Calculations on NiPtTe4 (P2/m, No. 10) with r²SCAN+rVV10 yield a mean Bader effective charge QB of Ni of 0.09 e, a mean Bader effective charge QB of Pt of -0.46 e and a mean Bader effective charge QB of Te of 0.09 e. With r²SCAN+U+rVV10 shifted to the HSE06 gap, we obtain for SrFe2Cl8 (C2/c, No. 15) a refractive index n for 589 nm light polarised nearly normal to the b–c plane of 1.79, a refractive index at 10° from [001] at a wavelength of 589 nm of 1.86 and a real part of the refractive index for E ∥ b at 589 nm of 1.93.